Calculated properties

## orthorhombic CaY3Pt2 [Pmc2_1]
r2SCAN+rVV10 results
bulk modulus K: 69 GPa

## monoclinic ordered RuSe0.5S1.5 [P2_1]
r2SCAN+rVV10 results
bulk modulus K: 178 GPa

## cubic nickelous oxide [Fm-3m]
DFT (r2SCAN) results
bulk modulus K: 218 GPa
experimental value: bulk modulus 199 GPa (bunsenite, 298 K, isothermal)

## Y-124 (Y-124)
DFT (r2SCAN) results
bulk modulus K: 119 GPa
experimental value: bulk modulus 120 GPa (adiabatic)

## BaPdGa6 [P4/mmm]
DFT (r2SCAN) results
bulk modulus K: 68 GPa

## tetragonal Zr3Se [P4_2/n]
r2SCAN+D4 results
bulk modulus K: 123 GPa

## NiAl2 [Fm-3m]
DFT (r2SCAN) results
bulk modulus K: 123 GPa

## Hf3GeN [Cmcm]
r2SCAN+rVV10 results
bulk modulus K: 185 GPa

## orthorhombic Ag3TaTe2Se2 [Cmm2]
r2SCAN+rVV10 results
bulk modulus K: 24 GPa

## trigonal Sr5Nb4O15 [P-3m1]
DFT (r2SCAN) results
bulk modulus K: 132 GPa

## SrZr4(AsO4)6 [R-3]
DFT (r2SCAN) results
bulk modulus K: 49 GPa

## β′-AgCd
DFT (r2SCAN) results
bulk modulus K: 88 GPa

## tetradymite-type Sb2Te2S
DFT (r2SCAN) results
bulk modulus K: 22 GPa

## monoclinic Sr3Fe2MoO9 [P2_1/c]
r2SCAN+U results
bulk modulus K: 159 GPa

## cubic RbSm3F10 [Fm-3m]
DFT (r2SCAN) results
bulk modulus K: 90 GPa

## tetragonal SrLa2Se4 [I-42d]
DFT (r2SCAN) results
bulk modulus K: 58 GPa

## MgMn2Ga2O8 [Imm2]
r2SCAN+U results
bulk modulus K: 146 GPa

## Sr2F5 [R3m]
DFT (r2SCAN) results
bulk modulus K: 64 GPa

## monoclinic AsSeS [C2/m]
r2SCAN+rVV10 results
bulk modulus K: 30 GPa

## monoclinic LiAlAs2O7 [C2]
r2SCAN+rVV10 results
bulk modulus K: 123 GPa

## orthorhombic Pr2Cu2Ge3 [Cmcm]
DFT (r2SCAN) results
bulk modulus K: 94 GPa

## zavaritskite (bismuthyl fluoride)
DFT (r2SCAN) results
bulk modulus K: 101 GPa

## cubic Ru2NbAl [Fm-3m]
DFT (r2SCAN) results
bulk modulus K: 249 GPa

## tetragonal Y2Os5P2 [P4/mmm]
DFT (PBEsol) results
bulk modulus K: 214 GPa

## monoclinic Ca4CoNi2C5 [C2/m]
r2SCAN+rVV10 results
bulk modulus K: 86 GPa

## orthorhombic Fe4Ni5Zn [Pmmm]
DFT (r2SCAN) results
bulk modulus K: 188 GPa

## triclinic Ti11O18 [P1]
DFT (r2SCAN) results
bulk modulus K: 206 GPa

## tetragonal PrMgSn [I4/mmm]
DFT (r2SCAN) results
bulk modulus K: 56 GPa

## rhombohedral Ac6IrO12 [R-3]
DFT (r2SCAN) results
bulk modulus K: 116 GPa

## tetragonal Tl2BaSnTe4 [I-42m]
DFT (r2SCAN) results
bulk modulus K: 22 GPa

## monoclinic Na3Mg2SbS6 [C2/m]
DFT (r2SCAN) results
bulk modulus K: 50 GPa

## Ni3Ga7 [Im-3m]
DFT (r2SCAN) results
bulk modulus K: 118 GPa